First-principles data

NaAg3ZrSe4 (P-43m) (+2% biaxial strain in the (111) plane) was studied in PET-OMAD-S (machine-learned potential), where its energy relative to the unstrained cell equals 1.876 meV/atom and its mean in-plane stress, positive in tension equals 0.548 GPa.